[DFT-LDA] vanadium(IV) telluride (space group P6̄m2, no. 187), Sb_Te (site 1 of 4), 4.17% Sb-doped: density of states within about 0.4 eV of the Fermi level = 0.693 states/eV per atom, spin polarisation near the Fermi level = -19.88 %, net spin moment of the cell = 9.739 μB, largest spin moment on one atom = 0.845 μB
[r2SCAN meta-GGA] Ga₆Mn₅ (space group Immm, no. 71): lattice constant a = 4.156 Å, lattice constant b = 6.283 Å, lattice constant c = 12.28 Å, density = 7.179 g/cm³, mean distance to the nearest neighbour = 2.586 Å, shortest distance between two atoms = 2.555 Å
[DD-r2SCANH] CdCsN₃O₆ (space group R3, no. 146): calculated widest gap near the Fermi level = 6.508 eV, calculated gap between filled and empty levels = 6.508 eV
[DFT (PBEsol)] Ga₄Mn₃YO₁₂ (space group Im3̄, no. 204) (remark: not the ground state): formation energy = -2.01 eV/atom
[PBE0+SOC] ordered InP₀.₈Sb₀.₂ (space group Cm, no. 8), neutral Sb_In (site 4 of 5), 30-atom simulation cell: calculated widest gap near the Fermi level = 1.043 eV, calculated gap between filled and empty levels = 1.043 eV
[DFT (PBEsol)] Ag2SnTe3 (space group Cmc21), (100) surface, 13.5 Å film: electron affinity = 4.35 eV
[DFT (PBEsol)] Cu₃Na₂RbP₂ (space group R3̄m, no. 166): calculated widest gap near the Fermi level = 0.451 eV, calculated gap between filled and empty levels = 0.451 eV
[PET-MAD-S 1.6 (machine-learned potential)] BaHBrCl (space group Pm): formation energy = -2.09 eV/atom
[DFT (PBEsol)] AlInAg₂Pd₂Zr₂ (space group P4̄m2, no. 115), Cd_In, 1 in every 4 substituted: density of states within about 0.4 eV of the Fermi level = 0.461 states/eV per atom
[r2SCAN meta-GGA] OsCrKO₆ (space group P312, no. 149), (112̄0)-oriented surface, thickness t = 10.2 Å (remark: not the ground state): surface energy = 0.07 J/m2
[optB88-vdW] InHBr (space group C2/m), (010) surface, 13.1 Å film: electron affinity = 3.41 eV
[rigid-ion Morse (force field)] Fe₂GeO₅ (space group Cmcm, no. 63): shear modulus (Hill average) = 90.45 GPa, Young's modulus (Hill average) = 236.2 GPa, Poisson's ratio (Hill average) = 0.306, longitudinal speed of sound in a polycrystal = 7.896 km/s, transverse speed of sound in a polycrystal = 4.177 km/s, elastic Debye temperature = 633.1 K
[r2SCAN meta-GGA] Al₇In₆ (space group R3̄m, no. 166), neutral v_Al (6-fold site), 26-atom simulation cell: mean outward shift of the defect site's first shell of neighbours = -0.144 Å, largest shift of a host atom = 0.192 Å
[DFT (PBEsol)] Ta2Cr (space group I4/mmm), Sb substituting for Cr, 1 in 9: substitution energy = 0.82 eV
[DFT (PBEsol)] W5GeSi9 (space group I4mm), Ti substituting for W (site 3 of 5), 10% Ti: density of states within about 0.4 eV of the Fermi level = 0.205 states/eV per atom
[AM05] AuAg₃Rb₂Cs₂S₂Se₂ (space group P1, no. 1) (remark: doubtful: it includes the strain energy of another functional's geometry): energy of mixing from CsRbAg2SSe and CsRbAu2SSe in the Amm2 structure = -4.541 meV/atom
[EAM (force field)] NiPd₂Pt₂Fe₅ (space group P4mm, no. 99): lowest optical phonon at the zone centre (negative if imaginary) = 50.11 cm⁻¹
[DFT (PBEsol)] NbRh2Zn (space group I4/mmm): elastic constant C13 = 206.4 GPa, elastic constant C33 = 311.0 GPa, elastic constant C44 = 107.1 GPa, Poisson's ratio (Hill average) = 0.341, longitudinal speed of sound in a polycrystal = 5.691 km/s, transverse speed of sound in a polycrystal = 2.797 km/s
[DFT (PBEsol)] ordered Sr₃In₀.₅Al₀.₅ (space group I4/mmm, no. 139), (1 0 0)-oriented surface, thickness t = 11.4 Å: density of states within about 0.2 eV of the Fermi level = 0.998 states/eV per atom
[TM] Zn₂Ca₂Sr (space group I4/mmm, no. 139), (1 0 0)-oriented surface, thickness t = 4.9 Å: density of states within about 0.2 eV of the Fermi level = 0.749 states/eV per atom
[HSE06 hybrid DFT] NbAu2 (space group P6/mmm), Ni substituting for Au, 1 in 18: substitution energy = -0.16 eV
[r2SCAN meta-GGA] Al₄CuNi₂Pt (space group P4mm, no. 99): volume = 12.7 Å³/atom
[r2SCAN meta-GGA] In4Al4S7I (space group P1), middle pair: density of states within about 0.4 eV of the Fermi level = 0.080 states/eV per atom
[r2SCAN meta-GGA] PtAuCuIn (space group I-4m2), (100) surface, 6.0 Å film: work function = 4.50 eV